Calculated properties

compound, symmetry, case, functional, remark, result
niobium hemicarbide (Nb2C), P-3m1, "+2% (11-20) biaxial strain, out-of-plane dimension fixed", HSEsol, -, "near-Fermi-level density of states (DOS, window half-width ≈ 0.2 eV) 0.216 states/eV per atom; mean magnitude of the group velocity on the Fermi surface 3.469 10⁵ m/s; elastic strain energy 19.30 meV/atom; average in-plane normal stress (+ tensile, − compressive) 10.90 GPa"
Fe1 Ga2 Zr2, P4/mbm, cell parameters taken from FeTi2Ga2, MS-PBEl, -, "near-Fermi-level density of states (DOS, window half-width ≈ 0.2 eV) 0.435 states/eV per atom; electron spin polarization in an energy window around EF -4.85 %; maximum local spin moment 1.595 μB"
ruthenium monocarbide (RuC), Immm, cell parameters taken from RuB, r²SCAN, -, "near-Fermi-level density of states (DOS, window half-width ≈ 0.2 eV) 0.793 states/eV per atom; mean magnitude of the group velocity on the Fermi surface 3.556 10⁵ m/s"
tetragonal Mo2B, I4/mcm, +1% uniaxial strain along [001], rSCAN, -, "near-Fermi-level density of states (DOS, window half-width ≈ 0.2 eV) 0.632 states/eV per atom"
La1 P2 Pt2 Sr1, P-3m1, (0001)-plane biaxial strain: -1%, MS-PBEl, -, "near-Fermi-level density of states (DOS, window half-width ≈ 0.2 eV) 0.251 states/eV per atom; elastic strain energy 3.806 meV/atom; average in-plane normal stress (+ tensile, − compressive) -2.717 GPa"
Ni2 Ta1 W3, Cmmm, -, r²SCAN, -, "near-Fermi-level density of states (DOS, window half-width ≈ 0.2 eV) 0.640 states/eV per atom; modulus of rigidity (Hill average) 101.8 GPa; isotropic Young's modulus in the Voigt–Reuss–Hill (VRH) scheme 271.1 GPa; Poisson's ratio from the Hill-averaged bulk and shear moduli 0.332; aggregate compressional wave velocity VP 4.973 km/s; transverse sound velocity vt of the polycrystalline aggregate 2.496 km/s"
Al4 Co2 Ni1 Ru1, P4/mmm, (100)-plane biaxial strain: +2.4%, HSE03, -, "near-Fermi-level density of states (DOS, window half-width ≈ 0.2 eV) 0.236 states/eV per atom; electron spin polarization in an energy window around EF 8.77 %; maximum local spin moment 1.324 μB"
Cu1 Hf1 Pd2, I4/mmm, -, TPSS, -, "near-Fermi-level density of states (DOS, window half-width ≈ 0.2 eV) 0.380 states/eV per atom; mean magnitude of the group velocity on the Fermi surface 5.363 10⁵ m/s"
Mo3 Ta3 W2, Pmmm, -, LDA, -, "near-Fermi-level density of states (DOS, window half-width ≈ 0.2 eV) 0.508 states/eV per atom"
Co1 Sc1 Si2 Ti1, C2/m, "+3% (100) biaxial strain, out-of-plane dimension fixed", SCAN+rVV10, -, "near-Fermi-level density of states (DOS, window half-width ≈ 0.2 eV) 0.583 states/eV per atom"
S2 Se2 Te1 Zn5, P-1, -, LDA, -, "near-Fermi-level density of states (DOS, window half-width ≈ 0.2 eV) 0.121 states/eV per atom"
Ni3FePt4, P4/mmm, -, HISS, -, "near-Fermi-level density of states (DOS, window half-width ≈ 0.2 eV) 0.266 states/eV per atom; electron spin polarization in an energy window around EF -30.18 %; maximum local spin moment 3.534 μB"
L12 TiPd3, -, (111)-plane biaxial strain: -2%, HSEsol, -, "near-Fermi-level density of states (DOS, window half-width ≈ 0.2 eV) 0.254 states/eV per atom; mean magnitude of the group velocity on the Fermi surface 3.879 10⁵ m/s"
Co5CuAl4, P4/mmm, -, r²SCAN, -, "near-Fermi-level density of states (DOS, window half-width ≈ 0.2 eV) 0.519 states/eV per atom"
Hf2Zr6ON, Fm-3m, -0.5% uniaxial strain along [110], r²SCAN, -, "near-Fermi-level density of states (DOS, window half-width ≈ 0.2 eV) 0.768 states/eV per atom; elastic strain energy 0.299 meV/atom; uniaxial normal stress (compression negative) -1.004 GPa"
Ir3 Pt1, I4/mmm, -, GGA-PBEsol, -, "near-Fermi-level density of states (DOS, window half-width ≈ 0.2 eV) 1.174 states/eV per atom"
Ag1 Cu2 Sn5, Cm, -, r²SCAN, -, "near-Fermi-level density of states (DOS, window half-width ≈ 0.2 eV) 0.377 states/eV per atom"
Ni4 Rh3, C2/m, -, r²SCAN, -, "near-Fermi-level density of states (DOS, window half-width ≈ 0.2 eV) 1.698 states/eV per atom"
Cu2GeS3, Imm2, +3% biaxial strain in the (100) plane, GGA-PBEsol, -, "near-Fermi-level density of states (DOS, window half-width ≈ 0.2 eV) 0.076 states/eV per atom; elastic strain energy 13.31 meV/atom; average in-plane normal stress (+ tensile, − compressive) 3.990 GPa"
Au5 Co1 In2, Pmm2, -, GGA-PBEsol, -, "near-Fermi-level density of states (DOS, window half-width ≈ 0.2 eV) 0.686 states/eV per atom; electron spin polarization in an energy window around EF -49.45 %; maximum local spin moment 1.400 μB"
Pt8Ni, I4/mmm, -, HSE06, -, "near-Fermi-level density of states (DOS, window half-width ≈ 0.2 eV) 0.604 states/eV per atom; electron spin polarization in an energy window around EF -8.36 %; maximum local spin moment 1.458 μB"
Co1 Ni5 Pd1 Pt1, P4/mmm, "+1% strain along [110], no Poisson relaxation", r²SCAN, -, "near-Fermi-level density of states (DOS, window half-width ≈ 0.2 eV) 0.986 states/eV per atom; electron spin polarization in an energy window around EF -68.13 %; maximum local spin moment 2.089 μB"
Se2 Sr1 Te1, P4mm, -, r²SCAN, "doubtful: the k-mesh, or the interpolation on it, may be too coarse", "near-Fermi-level density of states (DOS, window half-width ≈ 0.2 eV) 0.014 states/eV per atom"
Co1 Fe1 Sn1, P6_3/mmc, -, LDA (VWN), -, "near-Fermi-level density of states (DOS, window half-width ≈ 0.2 eV) 1.306 states/eV per atom; electron spin polarization in an energy window around EF -57.07 %; maximum local spin moment 2.411 μB"